crystal, space group, system, theory, remark, substitution energy [eV]
rhombohedral BiFeO3, -, "As atom occupying an O lattice site, 1 of 18 replaced", r2SCAN, doubtful: it includes the strain energy of another functional's geometry, 5.20
Sc5Ge3, "Fmmm, No. 69", "Mo atom occupying a Sc lattice site (14-fold site), 1 of 20 replaced", r2SCAN, -, 0.95
BaRh2In9, P6/mmm, "Cd substituting for In (10-fold site), 1 in 18", PET-OMat-S (machine-learned potential), -, 0.00
ScAgGa, "P31m, No. 157", "Pt atom occupying an Ag lattice site (next to 3 Ga and 6 Sc), 1 of 9 replaced", r2SCAN, -, -2.55
ordered SrHf0.5Ti0.5O3, "C2/m, No. 12", "Zr atom occupying a Ti lattice site, 1 of 4 replaced", r2SCAN, -, -0.51
Ta2Nb2MoSe10, "Cm, No. 8", "Bi atom occupying a Se lattice site (site 8 of 10), 1 of 30 replaced", SOGGA, doubtful: it includes the strain energy of another functional's geometry, 1.46
Mo6CoAg, "Pm-3, No. 200", "Pt atom occupying an Ag lattice site, 1 of 4 replaced", PBEsol, -, -2.06
Y3Sc2In2N7, "R3m, No. 160", "Ca atom occupying an Y lattice site (site 1 of 3), 1 of 9 replaced", HSE06, doubtful: it includes the strain energy of another functional's geometry, 3.21
beta-Al2TiO5, -, "Ru atom occupying a Ti lattice site, 1 of 6 replaced", r2SCAN, -, 7.68
LiN3, "R-3m, No. 166", "O atom occupying a N lattice site (1-fold site), 1 of 24 replaced", BEEF-vdW, doubtful: the cell's symmetry or starting geometry may have kept it from a lower structure, 0.78
PdIn, Pm-3m, "Ru substituting for Pd, 1 in 16", r2SCAN, -, 1.07
wolframite-type GaTaO4, "P2/c, No. 13", "Na atom occupying a Ta lattice site, 1 of 8 replaced", HSE06, doubtful: it includes the strain energy of another functional's geometry, 14.15
Y4Zn3In, "R-3m, No. 166", "Pb atom occupying an In lattice site, 1 of 4 replaced", r2SCAN, -, -0.06
TiAl2, "I4/mmm, No. 139", "Hg atom occupying an Al lattice site, 1 of 18 replaced", WC, doubtful: it includes the strain energy of another functional's geometry, -0.14
Co2Al2Si, "P-3m1, No. 164", "Cd atom occupying an Al lattice site, 1 of 12 replaced", PBEsol, -, 1.75
ilmenite CdSnO3, R-3, "Ta substituting for Cd, 1 in 8", PBEsol, -, -1.79
Ta2W, "C2/m, No. 12", "Mo atom occupying a W lattice site, 1 of 12 replaced", r2SCAN, -, -0.16
In2GaAs2Sb, "I-4m2, No. 119", "Hf atom occupying an In lattice site, 1 of 10 replaced", r2SCAN+rVV10+SOC, doubtful: it includes the strain energy of another functional's geometry, 0.84
PtCoO2, R-3m, "Cl substituting for O, 1 in 14", N12, doubtful: it includes the strain energy of another functional's geometry, 3.60
stannite Cu2ZnGeSe4, I-42m, "In substituting for Zn, 1 in 4", r2SCAN+SOC, -, 0.80
SrBi2O4, "C2/m, No. 12", "Na atom occupying a Sr lattice site, 1 of 4 replaced", r2SCAN+D3(BJ)-ATM, -, 5.26
Pd4Ni2Ge2Si, "Amm2, No. 38", "Zn atom occupying a Pd lattice site (site 1 of 3), 1 of 16 replaced", optB88-vdW, doubtful: it includes the strain energy of another functional's geometry, 0.80
wurtzite BP, -, "Au atom occupying a B lattice site, 1 of 36 replaced", PBEsol, -, 4.03
fcc Ag, -, "Pb substitutional, 1 of 27 replaced", r2SCAN-L, doubtful: it includes the strain energy of another functional's geometry, 0.31
famatinite Cu3SbS4, I-42m, "Ru substituting for Sb, 1 in 4", r2SCAN, -, -0.15
NbAu2, "Cmcm, No. 63", "Cu atom occupying an Au lattice site, 1 of 24 replaced", vdW-DF, doubtful: it includes the strain energy of another functional's geometry, 0.30
monoclinic Y2O3, "C2/m, No. 12", "Sr atom occupying an Y lattice site (site 2 of 3), 1 of 12 replaced", HSE06, -, 5.01
alpha-Cu3V2O8, -, "Ta atom occupying a vanadium lattice site, 1 of 4 replaced", HSE06, doubtful: it includes the strain energy of another functional's geometry, -1.02
Sc4RhPd2Ga, "R-3m, No. 166", "In atom occupying a Ga lattice site, 1 of 4 replaced", r2SCAN+SOC, -, 0.45
Pt3In2, P63/mmc, "Bi substituting for Pt, 1 in 24", SevenNet-l3i5 (machine-learned potential), -, 1.62
red lead (Pb3O4), -, "Cr atom occupying a Pb lattice site (6-fold site), 1 of 12 replaced", HSE06, -, -2.78
HfSnPtS6, -, "Al substituting for Pt in a sheet, 1 in 4", WC, doubtful: it includes the strain energy of another functional's geometry, -0.84